Calculations on Lu₂IClBr₄ [P1] with HSE06+D3(BJ) (remark: without LO-TO splitting) yield a highest optical phonon frequency at Γ of 243 1/cm.